Calculated properties

Within r2SCAN0, lithium beryllium phosphate [I-4] is found to have a net magnetization of 0.00 μB/atom.

MgTi2CrPd2 [P4/mmm] was studied in r2SCAN meta-GGA, where its net magnetization equals 0.11 μB/atom.

Within DFT (PBE), Be3SeBr4 [I212121] is found to have a net magnetization of 0.00 μB/atom.

CsHgBO3 [P-6] was studied in r2SCAN+rVV10, where its net magnetization equals 0.00 μB/atom.